* Ge2S2SeTe (P3m1), at the lattice parameters of Sn2S2SeTe: r²SCAN+rVV10 lowest optical phonon frequency at Γ (imaginary shown as negative) 17.09 cm^-1
* Ba3S6Ti2 (I4/mmm), ε_biax = +0.5% in the (001) plane: PBEsol lowest optical phonon frequency at Γ (imaginary shown as negative) 48.82 cm^-1
* AlAs2Ga2P (P3m1), ε_biax = +1.5% in the (0001) plane: r2SCAN lowest optical phonon frequency at Γ (imaginary shown as negative) 61.52 cm^-1, average κL at room temperature 34.24 W/m-K, κ_lat ⊥ c at room temperature 38.03 W/m-K, c-axis lattice thermal conductivity at room temperature 26.67 W/m-K, lattice thermal conductivity (κxx + κyy + κzz)/3 at room temperature with one isotope per element 34.92 W/m-K
* In6Ir (P4/mmm), -3% biaxial strain parallel to (001), zero out-of-plane strain: r2SCAN lowest optical phonon frequency at Γ (imaginary shown as negative) 12.42 cm^-1
* MgO2 (Pa-3): PBEsol+D3 lowest optical phonon frequency at Γ (imaginary shown as negative) 210.5 cm^-1
* Ta5V (P4/mmm), +1.5% uniaxial strain along [110]: PBEsol lowest optical phonon frequency at Γ (imaginary shown as negative) 54.92 cm^-1
* AlAs3Ga3P (Amm2): PBEsol lowest optical phonon frequency at Γ (imaginary shown as negative) 59.29 cm^-1
* Br6SrTh (R-3), at the lattice parameters of SrThCl6: PBEsol lowest optical phonon frequency at Γ (imaginary shown as negative) 25.06 cm^-1